Computed values

HSE06 run on YZr2N3 [I4/mmm] finished: density of states within about 0.2 eV of the Fermi energy = 0.209 states/eV per atom
HSE06 run on NbS6Se2W3 [P-6m2], neutral native W interstitial, cell size N_atoms = 36 finished: density of states within about 0.4 eV of the Fermi energy = 0.144 states/eV per atom
PET-OMat-S (machine-learned potential) run on AgInS2(1 0 0) surface [Pmn21], 8.2 Å thick layer finished: surface energy = 0.23 J/m^2
r²SCAN run on Ta2W3(11-20) surface [R-3m], 9.0 Å thick layer finished: density of states within about 0.2 eV of the Fermi energy = 0.655 states/eV per atom